Computed values

compound; space group; case; theory; result
Ta2W3Ge2Si8; Fmm2, #42; (001)-plane biaxial strain: +3%; MACE-MPA-0 (machine-learned potential); "strain energy 34.55 meV per atom; mean in-plane stress σ_∥ (positive = tensile) 12.10 GPa"
β-BaCu2S2; -; uniaxial ε_[100] = +2%, ε_⊥ = 0; PBE+D3; "strain energy 3.162 meV per atom; uniaxial tensile stress (negative in compression) 2.613 GPa"